We ran rev-vdW-DF2 on subsurface interstitial P under the Si/Ti-terminated C54-TiSi2(131) surface (axes a < b < c, 1.4 P atoms/nm², most stable site 2.15 to 4.3 Å deep) (remark: this method missed its lab check on pure metals; metastable, as a structure with a displaced host atom lies over 1 eV lower) and found that its absorption energy of P relative to PH3(g) − 3/2 H2(g) (negative = exothermic) is 2.27 eV and its energy relative to the P adatom is 4.06 eV.
When layered hexagonal (held flat) Al0.67Sc0.33N with Ca on 4.17% of the cation sites and Hf on 4.17% of the cation sites (stress-free, one quasi-random Al28Sc16Hf2Ca2N48 cell) is calculated with r2SCAN+rVV10, the Ca effective coordination number is 4.9, the mean bond distance of Ca to its bonded neighbours is 2.267 angstrom, the N effective coordination number is 4.5 and the mean bond distance of N to its bonded neighbours is 2.035 angstrom.
We ran RPBE//rev-vdW-DF2 on the step N2H4* + F* → NH2NH* + HF* on Ru(0001) with a preadsorbed F coverage of 11.8 nm⁻² (1.02 nm² of surface per periodic cell) (remark: an adsorbed state may be short-lived) and found that its Ea of the reverse step, with the products adsorbed apart as the reference is 1.14 eV.
When the etch step (*Ge)SiI3 + HCl(g) → *GeH + SiI3Cl(g) (HCl breaking the last Si-Ge back bond) on H-terminated Ge(111) (one H per surface Ge atom) (computational cell spanning 1.25 nm² in the surface plane) is calculated with HSE06-D3(BJ)//r2SCAN+rVV10 (remark: r2SCAN+rVV10 missed its lab check on barriers), the E_act (adsorbed reactants → TS) is 2.24 eV, the TS energy relative to isolated reactants is 1.96 eV, the backward activation energy Ea,b (adsorbed products as reference) is 2.28 eV and the overall reaction barrier, taken as the greatest climb from any state to a later one on the energy profile including desorption is 2.24 eV.
When the La(Al)-H(i) complex in alpha-Al2O3 (charge +1, atom: Al with 6 O at 1.84 to 1.98 Å, 2.3 Å from the defect) is calculated with HSE06 ΔSCF on r2SCAN geometries (remark: such values missed their lab check, which had only other elements), the Al 2p XPS chemical shift relative to the defect-free host is 0.57 eV.
We ran LAK ΔSCF on r2SCAN geometries on a Zn atom (neighbours O at 1.95, 1.98 and 2.12 Å; H at 1.57 Å; nearest metal Zn at 2.58 Å; 1.57 Å from the defect) at interstitial H (charge -1; as H on metal; nearest metals Zn at 1.6 Å, Zn at 1.8 Å, Zn at 2.6 Å, Ga at 2.9 Å and Ga at 3.4 Å) in amorphous indium gallium zinc oxide with an atomic ratio of In:Ga:Zn = 1:3:6 (remark: not checked against measurements; a learned potential made the glass; usually not the lowest form at this charge; includes a lasting rearrangement of the glass; without the cell's charged background, about 0.2 eV higher per unit of positive charge) and found that its Zn 2p core-level shift (CLS) from the mean Zn binding energy in the pristine film is 0.30 eV.
We ran LDA on r2SCAN+rVV10 geometries on a freestanding (110)-oriented film of rocksalt ZnO (Fm-3m, 10 cation layers thick) ((2×2) surface cell of 51 Å², 3 HF adsorbed per side) (remark: not checked against measurements) and found that its γ_surf (mean of both faces, relative to the crystal and free HF at 0 K) is -0.54 J m⁻², its relative energy (bulk P63mc wurtzite plus free HF at 0 K set to zero) is 130.6 meV per cation, its energy of the crystal that it was cut from relative to the bulk wurtzite (P63mc) phase is 216.6 meV per cation and its adsorption energy per HF relative to the bare film (negative if favorable) is -2.524 eV.
We ran optB86b-vdW on r2SCAN geometries on Au(Mo) in MoC [P-6m2] (rich limits from the elemental reference phases or the onset of spontaneous vacancy formation, neglecting secondary compound phases) (remark: not checked against measurements) and found that its Au impurity formation energy in the Mo-rich limit, referenced to bulk Au is 4.85 eV and its Au impurity formation energy in the C-rich limit, referenced to bulk Au is 4.40 eV.
When a single Mn adatom at an A step (with a square microfacet) of Hf(0001) is calculated with r2SCAN+rVV10 (remark: this method missed its lab check on metal adatoms; the program warned about an electronic state; functionals disagree on its spin; the slab's magnetism may be an artefact), the adatom binding energy at the foot of the step, relative to the free atom (negative if bound) is -3.724 eV.
We ran TASK on interstitial C atom in the vicinity of the a-Al2O3/a-InGaZn4O7 interface (5.7 Å into the amorphous InGaZn4O7 from interface 2, bonded to 3 O at charge +4, bonded to 1 In + 2 O at charge +2) (remark: one site in one model; one charge is only metastable; includes a wider rearrangement of the stack; not converged with the cell's size; an unsure charge correction; its depth differs with its charge; the same calculation in HSE06 missed its lab check) and found that its (+4/+3) charge transition level above the VBM of amorphous InGaZn4O7 is 3.50 eV.
When a Ga atom (bonded to 5 O at 1.86 to 2.08 Å) in Ga2O3 (amorphous) (melt-quench model no. 7, without defects) is calculated with LAK on r2SCAN geometries (remark: such values missed their lab check; a learned potential made the glass), the C_Q (e²qQ/h) of ⁷¹Ga is -20.3 MHz.
When the reaction cyclo[C(CHC)CH(O)CHCHCH]* + O* → cyclo[C(CHC)CH(O)CHCCH]* + OH* on Rh(100) is calculated with harmonic transition-state theory on rev-vdW-DF2 (remark: this method missed its lab check on barriers), the log10(kf/s⁻¹) at 200 °C, per site at unit coverages is -0.8, the log10(kf/s⁻¹) at 300 °C, per site at unit coverages is 1.5, the log10(kf/s⁻¹) at 400 °C, per site at unit coverages is 3.2 and the log10(k_rev/s⁻¹) at 300 °C, per site at unit coverages is 5.4.
When N(O) in HfO2 [Pca2_1] (O sublattice position coordinated by 4 Hf atoms, mean separation 2.18 Å, total spin magnetization 0 μB (charge state +7), 1 μB (charge state +6)) is calculated with r2SCAN meta-GGA (remark: it has rearranged away from the named sites; one charge is never the lowest (negative U); an unsure charge correction; a lower structure may be missing), the generalised configuration coordinate offset ΔQ between the +7 and +6 charge states is 7.28 amu^½ Å and the maximum atomic displacement between charge states +7 and +6 is 0.80 angstrom.
When 2H-WSe2:F (P63/mmc, [F] = 6.7×10²⁰ cm⁻³, 2.08% of Se sites) (bulk layered crystal, periodic array of neutral dopants, at the undoped r2SCAN+rVV10 lattice, site symmetry m) is calculated with r2SCAN+rVV10 (remark: not checked against measurements; another form is close in energy, and other methods may prefer it), the average distance from F to its nearest neighbors is 2.371 angstrom, the shortest distance from F to an atom in its first coordination shell is 2.169 angstrom, the longest first-neighbour distance around the fluorine atom is 2.774 angstrom, the off-site displacement of the fluorine atom is 0.49 angstrom, the magnetic moment per dopant atom is 1 Bohr magnetons and the avg. NN bond length of the replaced host atom (undoped) is 2.533 angstrom.
When P(i) in Si2CN4 [Aea2] (chemical potentials referenced to the elemental phases) is calculated with HSE06 hybrid DFT (remark: a lower state may be missing; not checked against measurements), the midgap formation energy is 3.35 eV, the favored charge state for the Fermi level at the gap center is -1 e, the formation energy (charge +3, Fermi level at VBM) is -0.60 eV, the formation energy (charge +1, Fermi level at VBM) is 1.23 eV, the formation energy (charge 0, Fermi level at VBM) is 3.51 eV and the formation energy (charge -1, Fermi level at VBM) is 6.24 eV.
When the Al(Si)-F(O) complex in hafnon (HfSiO4) (minimum-energy configuration at every charge state) is calculated with HSE06 hybrid DFT (remark: the supercell may bias an open shell's anisotropy; not checked against measurements), the strain derivative of the defect formation energy, dE_f/dε, for biaxial tension in the (001) plane, q = +1, EF at the VBM is -46 meV/%, the lowest slope of formation energy vs. tensile strain among defect orientations, uniaxial stress along [100], charge +1, Fermi level at the valence band maximum is -24 meV/% and the strain coefficient of the formation energy (tension positive) for uniaxial loading along [100] with free lateral relaxation, most positive over orientations, charge +1, Fermi level at EV is -20 meV/%.